DFT results

[rev-vdW-DF2] H:Si(001)-2×1, band of the Si-B stretch of BH2 bonded to two Si (mixed with the wag of BH2 bonded to two Si; the higher in wavenumber of 2 such; one mode per cell) at the reacting site after the step BH3(g) + H* → BH2* + H2(g) (at a surface Si atom), A_cell = 2.4 nm² (remark: not checked against measurements; other bonds also changed, which the equation doesn't show; the product may have lower forms): infrared intensity (per cell, field normal to the surface) = 0.8 km/mol
[RPBE//rev-vdW-DF2] CH3CH(CH2)CH3-precovered (3.6 nm⁻²), Al-terminated Al3Ta(110) with adsorbed TaBr5, lateral cell area: 1.4 nm² (remark: the same calculation in rev-vdW-DF2 missed its lab check on clean surfaces; it binds differently on the clean surface): change in adsorption energy from the clean surface (positive if weaker) = 2.08 eV